Computed values

At the r²SCAN+rVV10 level, the O_i^× defect in trigonal YbMg2Bi2 (P-3m1, #164) (-1.2% biaxial (0001) strain, 30-atom supercell, elemental reference states) (remark: doubtful: it includes the strain energy of another functional's geometry) shows a defect formation enthalpy ΔHf of -3.08 eV.